Calculated properties

- hydrogenated amorphous silicon carbonitride (SiCN:H) with 39% H (modelled as Si36N22C28H54), reaction Si-CH3 + HCl → Si-Cl + CH4 of one molecule with one Si-CH3 bond, at one 1.87 Å bond picked as typical, with the attacked Si bonded to 1 H and 3 C, and the leaving C to 3 H and 1 Si at angles of 105°, 113° and 114° to the bond: PBE0-D3(BJ) on r²SCAN+rVV10 geometries (remark: the glass is a bond-switching model) computed zone-center band gap of the bare supercell before adding the molecule 5.46 eV, computed Γ–Γ gap of the periodic cell at the reactant-complex geometry 5.51 eV, computed zone-centre energy gap of the cell at the product geometry 5.46 eV